Relaxed structures from a DFT study of interstitial O at the threading edge (a-type) dislocation in AlN (P63mc)

They can include metastable forms and reference structures, such as a clean host or a free molecule. Learned potentials proposed many of the starting structures, and made any amorphous part.

The defect in the perfect supercell (Al336N336O, charge -2), relaxed in r2SCAN:
673
Lattice="17.088 -18.8346 0 20.1949 18.8346 0 0 0 9.9566" pbc="T T T"
Al 17.164 -16.996 0.013
Al 30.993 1.837 0.013
Al 17.087 15.161 0.013
N 17.14 -17.01 1.907
N 15.547 -14.34 1.86
N 18.656 -14.334 1.883
N 21.757 -14.345 1.886
N 10.869 -11.651 1.88
N 13.981 -11.653 1.877
N 17.093 -11.651 1.881
N 20.201 -11.651 1.885
N 23.305 -11.657 1.887
N 9.319 -8.964 1.884
N 12.427 -8.964 1.883
N 15.535 -8.964 1.884
N 18.643 -8.964 1.885
N 21.75 -8.965 1.887
N 24.855 -8.969 1.887
N 7.768 -6.276 1.885
N 10.875 -6.275 1.886
N 13.981 -6.275 1.886
N 17.088 -6.275 1.887
N 20.195 -6.276 1.887
N 23.3 -6.278 1.886
N 26.405 -6.28 1.884
N 29.511 -6.287 1.881
N 6.217 -3.588 1.883
N 9.323 -3.586 1.886
N 12.429 -3.586 1.888
N 15.534 -3.586 1.888
N 18.64 -3.586 1.888
N 21.746 -3.587 1.887
N 24.851 -3.589 1.884
N 27.956 -3.591 1.878
N 31.066 -3.604 1.862
N 1.568 -0.89 1.861
N 4.67 -0.895 1.881
N 7.773 -0.896 1.886
N 10.877 -0.896 1.888
N 13.982 -0.896 1.889
N 17.087 -0.897 1.889
N 20.192 -0.897 1.888
N 23.296 -0.897 1.886
N 26.399 -0.896 1.881
N 29.5 -0.891 1.862
N 32.611 -0.903 1.854
N 35.739 -0.903 1.853
N 3.127 1.799 1.883
N 6.224 1.796 1.885
N 9.326 1.794 1.888
N 12.429 1.793 1.889
N 15.534 1.793 1.889
N 18.639 1.793 1.889
N 21.743 1.793 1.888
N 24.844 1.795 1.886
N 27.942 1.798 1.883
N 31.017 1.824 1.906
N 34.176 1.806 1.852
N 7.772 4.486 1.887
N 10.876 4.483 1.888
N 13.981 4.482 1.889
N 17.087 4.482 1.889
N 20.192 4.482 1.888
N 23.297 4.484 1.887
N 26.4 4.488 1.885
N 29.501 4.499 1.883
N 32.61 4.495 1.861
N 9.321 7.174 1.888
N 12.426 7.17 1.888
N 15.533 7.17 1.888
N 18.64 7.17 1.888
N 21.747 7.172 1.887
N 24.852 7.176 1.886
N 27.956 7.182 1.884
N 10.872 9.861 1.886
N 13.977 9.856 1.886
N 17.087 9.856 1.886
N 20.197 9.856 1.885
N 23.302 9.863 1.885
N 26.407 9.868 1.885
N 15.528 12.537 1.884
N 18.646 12.537 1.884
N 21.751 12.549 1.881
N 24.857 12.556 1.883
N 17.087 15.188 1.907
N 20.196 15.231 1.861
N 23.306 15.245 1.877
Al 13.981 -15.247 2.428
Al 31.069 -1.794 2.43
Al 34.175 -1.806 2.407
Al 32.612 0.903 2.406
Al 35.74 0.903 2.405
Al 20.194 17.041 2.428
Al 17.093 -15.238 2.481
Al 20.195 -15.247 2.473
Al 12.427 -12.561 2.462
Al 15.535 -12.562 2.462
Al 18.643 -12.553 2.474
Al 21.748 -12.556 2.475
Al 10.874 -9.866 2.472
Al 13.981 -9.869 2.471
Al 17.088 -9.867 2.473
Al 20.195 -9.864 2.476
Al 23.302 -9.865 2.476
Al 26.408 -9.866 2.476
Al 9.32 -7.175 2.474
Al 12.427 -7.176 2.475
Al 15.534 -7.176 2.475
Al 18.641 -7.175 2.476
Al 21.749 -7.174 2.476
Al 24.856 -7.174 2.475
Al 27.963 -7.174 2.473
Al 4.657 -4.482 2.471
Al 7.765 -4.484 2.474
Al 10.873 -4.485 2.476
Al 13.98 -4.485 2.477
Al 17.088 -4.485 2.477
Al 20.195 -4.484 2.477
Al 23.303 -4.483 2.475
Al 26.411 -4.482 2.471
Al 29.52 -4.482 2.463
Al 3.102 -1.79 2.462
Al 6.212 -1.793 2.473
Al 9.32 -1.794 2.476
Al 12.427 -1.794 2.478
Al 15.534 -1.794 2.478
Al 18.641 -1.794 2.478
Al 21.748 -1.793 2.477
Al 24.856 -1.793 2.473
Al 27.966 -1.791 2.463
Al 1.563 0.898 2.481
Al 4.663 0.897 2.474
Al 7.768 0.897 2.476
Al 10.874 0.897 2.478
Al 13.981 0.897 2.478
Al 17.087 0.897 2.478
Al 20.194 0.897 2.478
Al 23.3 0.897 2.476
Al 26.405 0.897 2.474
Al 29.506 0.898 2.481
Al 6.213 3.588 2.476
Al 9.32 3.587 2.477
Al 12.427 3.587 2.478
Al 15.534 3.588 2.478
Al 18.641 3.588 2.478
Al 21.748 3.588 2.477
Al 24.855 3.588 2.476
Al 27.962 3.588 2.473
Al 31.064 3.596 2.48
Al 7.767 6.278 2.477
Al 10.873 6.278 2.478
Al 13.981 6.278 2.478
Al 17.088 6.279 2.478
Al 20.195 6.278 2.477
Al 23.302 6.278 2.476
Al 26.409 6.279 2.475
Al 29.514 6.281 2.473
Al 12.426 8.968 2.477
Al 15.534 8.969 2.476
Al 18.641 8.969 2.476
Al 21.749 8.968 2.476
Al 24.855 8.969 2.475
Al 27.961 8.971 2.474
Al 13.979 11.657 2.475
Al 17.088 11.66 2.474
Al 20.196 11.657 2.474
Al 23.3 11.661 2.472
Al 26.407 11.661 2.474
Al 15.53 14.342 2.481
Al 18.645 14.342 2.481
Al 21.743 14.353 2.463
N 13.981 -15.205 4.309
N 31.032 -1.815 4.312
N 34.175 -1.8 4.306
N 32.617 0.9 4.305
N 35.735 0.901 4.304
N 20.231 17.02 4.31
N 17.09 -15.238 4.376
N 20.199 -15.244 4.373
N 18.645 -12.55 4.373
N 21.751 -12.554 4.375
N 12.424 -12.542 4.362
N 15.538 -12.542 4.362
N 10.872 -9.858 4.371
N 13.981 -9.857 4.37
N 17.09 -9.858 4.372
N 20.196 -9.862 4.375
N 23.302 -9.865 4.376
N 26.407 -9.868 4.376
N 9.321 -7.172 4.374
N 12.428 -7.17 4.374
N 15.535 -7.17 4.375
N 18.642 -7.171 4.375
N 21.747 -7.173 4.376
N 24.852 -7.177 4.375
N 27.957 -7.181 4.373
N 4.667 -4.487 4.37
N 7.771 -4.484 4.374
N 10.876 -4.482 4.376
N 13.982 -4.482 4.376
N 17.087 -4.482 4.377
N 20.193 -4.483 4.377
N 23.298 -4.485 4.375
N 26.401 -4.488 4.371
N 29.505 -4.494 4.363
N 3.121 -1.797 4.362
N 6.221 -1.794 4.372
N 9.325 -1.793 4.376
N 12.429 -1.793 4.377
N 15.534 -1.793 4.378
N 18.639 -1.793 4.378
N 21.744 -1.794 4.376
N 24.847 -1.795 4.373
N 27.948 -1.798 4.363
N 1.561 0.895 4.376
N 4.667 0.898 4.373
N 7.772 0.897 4.376
N 10.877 0.897 4.377
N 13.982 0.897 4.378
N 17.087 0.897 4.378
N 20.192 0.897 4.378
N 23.296 0.897 4.376
N 26.401 0.897 4.374
N 29.507 0.894 4.376
N 6.217 3.589 4.375
N 9.323 3.587 4.377
N 12.428 3.586 4.378
N 15.534 3.586 4.378
N 18.64 3.586 4.378
N 21.745 3.587 4.377
N 24.851 3.588 4.375
N 27.958 3.589 4.373
N 31.068 3.596 4.376
N 7.768 6.278 4.377
N 10.874 6.276 4.377
N 13.98 6.276 4.378
N 17.087 6.275 4.377
N 20.193 6.276 4.377
N 23.3 6.277 4.376
N 26.406 6.279 4.375
N 29.512 6.284 4.373
N 12.425 8.965 4.376
N 15.533 8.965 4.376
N 18.641 8.965 4.376
N 21.749 8.965 4.375
N 24.855 8.968 4.375
N 27.961 8.972 4.374
N 13.978 11.653 4.374
N 17.087 11.655 4.373
N 20.197 11.654 4.374
N 23.305 11.655 4.372
N 26.411 11.66 4.374
N 15.528 14.345 4.377
N 18.647 14.345 4.376
N 21.758 14.341 4.362
Al 32.607 -0.906 4.891
Al 35.745 -0.905 4.89
Al 34.176 1.812 4.889
Al 17.06 -17.056 4.966
Al 15.527 -14.35 4.951
Al 18.635 -14.355 4.965
Al 21.744 -14.352 4.964
Al 10.875 -11.66 4.959
Al 13.981 -11.661 4.954
Al 17.087 -11.66 4.96
Al 20.193 -11.661 4.964
Al 23.3 -11.66 4.965
Al 9.32 -8.969 4.963
Al 12.427 -8.97 4.961
Al 15.534 -8.97 4.962
Al 18.641 -8.969 4.964
Al 21.748 -8.969 4.965
Al 24.855 -8.969 4.965
Al 7.766 -6.277 4.963
Al 10.873 -6.278 4.964
Al 13.981 -6.279 4.964
Al 17.088 -6.278 4.965
Al 20.195 -6.278 4.965
Al 23.302 -6.278 4.965
Al 26.409 -6.277 4.962
Al 29.516 -6.277 4.96
Al 6.212 -3.587 4.962
Al 9.32 -3.587 4.965
Al 12.427 -3.588 4.966
Al 15.534 -3.588 4.966
Al 18.641 -3.587 4.966
Al 21.748 -3.587 4.965
Al 24.856 -3.587 4.962
Al 27.964 -3.586 4.956
Al 31.066 -3.581 4.952
Al 1.549 -0.902 4.951
Al 4.658 -0.897 4.96
Al 7.766 -0.897 4.964
Al 10.874 -0.897 4.966
Al 13.981 -0.897 4.967
Al 17.088 -0.897 4.967
Al 20.195 -0.897 4.967
Al 23.302 -0.897 4.965
Al 26.41 -0.897 4.96
Al 29.519 -0.902 4.952
Al 3.099 1.791 4.965
Al 6.211 1.793 4.964
Al 9.32 1.794 4.966
Al 12.427 1.794 4.967
Al 15.534 1.794 4.968
Al 18.641 1.794 4.967
Al 21.749 1.794 4.966
Al 24.857 1.793 4.965
Al 27.97 1.791 4.966
Al 31.096 1.778 4.967
Al 7.765 4.484 4.966
Al 10.873 4.484 4.967
Al 13.981 4.485 4.967
Al 17.088 4.485 4.967
Al 20.195 4.485 4.967
Al 23.303 4.484 4.966
Al 26.413 4.482 4.964
Al 29.522 4.48 4.965
Al 32.629 4.484 4.951
Al 9.32 7.175 4.966
Al 12.427 7.175 4.966
Al 15.534 7.177 4.966
Al 18.641 7.177 4.966
Al 21.749 7.176 4.965
Al 24.856 7.174 4.965
Al 27.963 7.174 4.963
Al 10.874 9.866 4.965
Al 13.981 9.868 4.965
Al 17.088 9.871 4.965
Al 20.194 9.868 4.964
Al 23.302 9.866 4.963
Al 26.408 9.866 4.963
Al 15.535 12.565 4.966
Al 18.64 12.565 4.966
Al 21.748 12.558 4.96
Al 24.854 12.557 4.961
Al 23.299 15.248 4.955
Al 17.088 15.279 4.968
Al 20.197 15.254 4.951
N 32.501 -0.966 6.724
N 35.85 -0.966 6.722
N 34.176 1.934 6.721
N 15.548 -14.314 6.849
N 31.045 -3.616 6.849
N 1.59 -0.902 6.849
N 29.478 -0.903 6.849
N 32.609 4.52 6.848
N 20.218 15.219 6.849
N 17.065 -17.054 6.86
N 18.645 -14.347 6.861
N 21.753 -14.348 6.864
N 20.199 -11.655 6.863
N 23.304 -11.658 6.865
N 10.867 -11.645 6.858
N 13.981 -11.645 6.855
N 17.095 -11.645 6.859
N 9.318 -8.963 6.863
N 12.427 -8.961 6.861
N 15.536 -8.961 6.862
N 18.644 -8.962 6.864
N 21.749 -8.967 6.865
N 24.854 -8.97 6.865
N 7.769 -6.277 6.863
N 10.875 -6.275 6.864
N 13.981 -6.274 6.864
N 17.088 -6.274 6.865
N 20.195 -6.275 6.865
N 23.299 -6.278 6.864
N 26.404 -6.282 6.862
N 29.507 -6.291 6.86
N 6.22 -3.588 6.862
N 9.324 -3.586 6.864
N 12.429 -3.585 6.866
N 15.534 -3.585 6.866
N 18.64 -3.586 6.866
N 21.745 -3.587 6.865
N 24.848 -3.589 6.862
N 27.95 -3.594 6.856
N 4.676 -0.897 6.859
N 7.774 -0.896 6.864
N 10.877 -0.896 6.866
N 13.982 -0.896 6.867
N 17.087 -0.896 6.867
N 20.191 -0.896 6.866
N 23.294 -0.897 6.864
N 26.392 -0.898 6.859
N 3.111 1.797 6.861
N 6.22 1.795 6.863
N 9.324 1.794 6.866
N 12.429 1.794 6.867
N 15.534 1.793 6.867
N 18.639 1.793 6.867
N 21.744 1.794 6.866
N 24.849 1.794 6.863
N 27.958 1.795 6.861
N 31.093 1.78 6.861
N 7.77 4.485 6.865
N 10.875 4.483 6.867
N 13.981 4.482 6.867
N 17.087 4.482 6.867
N 20.193 4.483 6.866
N 23.298 4.484 6.865
N 26.404 4.486 6.863
N 29.512 4.487 6.861
N 9.321 7.173 6.866
N 12.427 7.172 6.866
N 15.534 7.171 6.866
N 18.64 7.172 6.866
N 21.747 7.172 6.865
N 24.853 7.174 6.864
N 27.959 7.178 6.862
N 10.871 9.86 6.864
N 13.979 9.86 6.864
N 17.087 9.861 6.864
N 20.195 9.861 6.863
N 23.303 9.861 6.863
N 26.408 9.866 6.863
N 21.756 12.544 6.859
N 15.534 12.552 6.862
N 18.64 12.552 6.861
N 24.859 12.553 6.861
N 23.313 15.241 6.855
N 17.087 15.276 6.862
Al 17.073 -15.27 7.44
Al 13.981 -15.223 7.413
Al 18.638 -12.561 7.449
Al 12.424 -12.549 7.446
Al 15.538 -12.549 7.446
Al 13.981 -9.864 7.449
Al 4.661 -4.485 7.449
Al 29.511 -4.491 7.447
Al 3.114 -1.794 7.446
Al 27.954 -1.794 7.447
Al 31.048 -1.806 7.415
Al 1.525 0.896 7.44
Al 4.654 0.897 7.449
Al 26.414 0.897 7.449
Al 29.544 0.896 7.441
Al 31.084 3.564 7.44
Al 29.518 6.274 7.448
Al 13.983 11.665 7.449
Al 20.192 11.665 7.449
Al 21.752 14.344 7.446
Al 15.547 14.376 7.441
Al 18.628 14.376 7.441
Al 20.215 17.029 7.414
Al 20.188 -15.251 7.451
Al 21.746 -12.558 7.453
Al 10.872 -9.863 7.451
Al 17.089 -9.863 7.452
Al 20.194 -9.866 7.453
Al 23.301 -9.866 7.454
Al 26.408 -9.867 7.455
Al 9.32 -7.174 7.453
Al 12.427 -7.175 7.453
Al 15.534 -7.175 7.453
Al 18.642 -7.174 7.454
Al 21.748 -7.175 7.454
Al 24.855 -7.175 7.454
Al 27.961 -7.177 7.452
Al 7.767 -4.484 7.453
Al 10.874 -4.484 7.454
Al 13.981 -4.484 7.455
Al 17.088 -4.484 7.455
Al 20.195 -4.484 7.455
Al 23.301 -4.484 7.454
Al 26.407 -4.485 7.45
Al 6.216 -1.793 7.452
Al 9.321 -1.793 7.454
Al 12.427 -1.794 7.456
Al 15.534 -1.794 7.456
Al 18.641 -1.793 7.456
Al 21.747 -1.793 7.455
Al 24.853 -1.793 7.452
Al 34.175 -1.649 7.486
Al 32.746 0.826 7.485
Al 35.607 0.827 7.485
Al 7.766 0.897 7.453
Al 10.874 0.897 7.456
Al 13.981 0.897 7.457
Al 17.088 0.897 7.457
Al 20.195 0.897 7.456
Al 23.303 0.897 7.454
Al 6.211 3.587 7.453
Al 9.319 3.587 7.455
Al 12.427 3.588 7.456
Al 15.534 3.588 7.457
Al 18.641 3.588 7.456
Al 21.749 3.588 7.455
Al 24.858 3.587 7.453
Al 27.969 3.584 7.451
Al 7.766 6.277 7.455
Al 10.873 6.278 7.455
Al 13.981 6.279 7.456
Al 17.088 6.279 7.455
Al 20.195 6.279 7.455
Al 23.302 6.278 7.454
Al 26.411 6.277 7.452
Al 12.428 8.97 7.454
Al 15.535 8.972 7.454
Al 18.641 8.972 7.454
Al 21.748 8.97 7.453
Al 24.856 8.968 7.453
Al 27.962 8.968 7.452
Al 17.088 11.667 7.452
Al 23.302 11.657 7.451
Al 26.408 11.66 7.452
O 34.178 0.003 8.176
N 13.981 -15.243 9.322
N 17.12 -15.211 9.341
N 12.425 -12.546 9.345
N 15.537 -12.545 9.345
N 18.652 -12.538 9.348
N 13.981 -9.858 9.349
N 4.665 -4.486 9.349
N 29.507 -4.492 9.346
N 3.117 -1.796 9.345
N 27.951 -1.797 9.345
N 31.064 -1.797 9.323
N 1.6 0.907 9.341
N 4.681 0.897 9.348
N 26.387 0.896 9.349
N 29.469 0.906 9.342
N 31.038 3.622 9.341
N 29.506 6.296 9.348
N 13.97 11.641 9.349
N 20.204 11.642 9.349
N 15.519 14.306 9.342
N 18.655 14.306 9.342
N 21.755 14.343 9.345
N 20.198 17.039 9.322
N 20.209 -15.238 9.352
N 21.754 -12.551 9.353
N 10.873 -9.858 9.351
N 17.09 -9.857 9.351
N 20.198 -9.858 9.353
N 23.303 -9.864 9.354
N 26.407 -9.868 9.354
N 9.321 -7.171 9.353
N 12.428 -7.17 9.353
N 15.535 -7.17 9.353
N 18.642 -7.171 9.354
N 21.748 -7.172 9.354
N 24.852 -7.176 9.353
N 27.957 -7.181 9.352
N 7.77 -4.484 9.352
N 10.876 -4.482 9.354
N 13.982 -4.482 9.355
N 17.087 -4.482 9.355
N 20.193 -4.483 9.355
N 23.298 -4.485 9.353
N 26.402 -4.487 9.35
N 6.221 -1.794 9.351
N 9.325 -1.793 9.354
N 12.429 -1.793 9.355
N 15.534 -1.793 9.356
N 18.639 -1.793 9.356
N 21.743 -1.794 9.355
N 24.847 -1.795 9.352
N 7.776 0.897 9.353
N 10.878 0.897 9.355
N 13.982 0.896 9.356
N 17.086 0.896 9.356
N 20.19 0.896 9.356
N 23.292 0.896 9.353
N 6.221 3.59 9.354
N 9.324 3.587 9.355
N 12.428 3.586 9.356
N 15.534 3.586 9.356
N 18.639 3.586 9.356
N 21.744 3.586 9.355
N 24.847 3.588 9.353
N 27.948 3.595 9.352
N 7.769 6.279 9.355
N 10.874 6.275 9.355
N 13.98 6.274 9.356
N 17.087 6.274 9.356
N 20.194 6.275 9.355
N 23.3 6.277 9.354
N 26.403 6.282 9.353
N 12.423 8.961 9.354
N 15.532 8.96 9.354
N 18.642 8.961 9.354
N 21.751 8.962 9.353
N 24.855 8.969 9.353
N 27.959 8.976 9.352
N 17.087 11.643 9.353
N 23.306 11.655 9.351
N 26.41 11.661 9.352
N 34.174 -1.951 9.464
N 32.484 0.975 9.465
N 35.869 0.977 9.465
Al 15.537 -14.365 9.917
Al 18.651 -14.334 9.937
Al 21.752 -14.348 9.943
Al 10.874 -11.661 9.937
Al 13.981 -11.664 9.934
Al 17.087 -11.661 9.937
Al 20.197 -11.654 9.942
Al 23.302 -11.658 9.944
Al 9.32 -8.968 9.941
Al 12.428 -8.97 9.94
Al 15.534 -8.97 9.94
Al 18.641 -8.968 9.942
Al 21.749 -8.967 9.943
Al 24.855 -8.968 9.943
Al 7.766 -6.277 9.942
Al 10.874 -6.278 9.942
Al 13.981 -6.279 9.943
Al 17.087 -6.279 9.943
Al 20.195 -6.278 9.944
Al 23.302 -6.277 9.943
Al 26.41 -6.277 9.941
Al 29.516 -6.277 9.938
Al 6.212 -3.587 9.94
Al 9.32 -3.587 9.943
Al 12.427 -3.588 9.944
Al 15.534 -3.588 9.945
Al 18.641 -3.587 9.945
Al 21.749 -3.587 9.944
Al 24.857 -3.587 9.941
Al 27.966 -3.585 9.934
Al 31.082 -3.583 9.918
Al 1.542 -0.887 9.917
Al 4.658 -0.896 9.937
Al 7.767 -0.897 9.942
Al 10.874 -0.897 9.944
Al 13.981 -0.897 9.945
Al 17.087 -0.897 9.946
Al 20.194 -0.897 9.945
Al 23.301 -0.897 9.943
Al 26.41 -0.896 9.938
Al 29.526 -0.888 9.918
Al 32.663 -0.873 9.887
Al 35.686 -0.871 9.884
Al 34.176 1.743 9.883
Al 3.125 1.795 9.938
Al 6.219 1.794 9.942
Al 9.322 1.794 9.944
Al 12.428 1.794 9.946
Al 15.534 1.794 9.946
Al 18.64 1.794 9.946
Al 21.746 1.794 9.944
Al 24.849 1.794 9.942
Al 27.944 1.795 9.938
Al 7.768 4.485 9.944
Al 10.874 4.484 9.945
Al 13.981 4.484 9.946
Al 17.087 4.484 9.946
Al 20.194 4.484 9.945
Al 23.301 4.484 9.944
Al 26.405 4.487 9.942
Al 29.506 4.5 9.937
Al 32.62 4.47 9.917
Al 9.32 7.175 9.944
Al 12.426 7.173 9.945
Al 15.534 7.174 9.945
Al 18.641 7.174 9.944
Al 21.749 7.174 9.944
Al 24.854 7.176 9.943
Al 27.959 7.181 9.941
Al 10.874 9.866 9.943
Al 13.978 9.861 9.942
Al 17.088 9.862 9.943
Al 20.197 9.861 9.942
Al 23.301 9.866 9.942
Al 26.407 9.868 9.942
Al 15.526 12.541 9.938
Al 18.649 12.541 9.938
Al 21.747 12.558 9.937
Al 24.853 12.559 9.94
Al 20.18 15.252 9.917
Al 23.297 15.25 9.934
